DFT results

## amorphous InGaZnO₄, O atom (bonded to 2 In and 1 Ga; 3.43 Å from the defect) at interstitial H (charge -1; as a hydroxyl; nearest metals Ga at 2.4 Å, Zn at 2.6 Å, In at 2.8 Å, Ga at 3.1 Å and Zn at 3.3 Å)
HSE06 on r2SCAN geometries results
remark: such values missed their lab check; a learned potential made the glass; metals trap two of the electrons, and in HSE06 such forms are almost never as stable as charge +1; includes a lasting rearrangement of the glass
¹⁷O C_Q: 4.39 MHz